Simulation summary

Crystal  Theory  Volume per atom [Å³/atom]
CaCu5-type LaCu5  PBEsol  15.2